## BN (space group P-6m2), sheet, 1 layer
DFT-LDA results
cleavage energy: 0.16 J/m²

## CdI2-type stannic selenide, sheet, 5 layers thick
DFT-LDA results
cleavage energy: 0.21 J/m²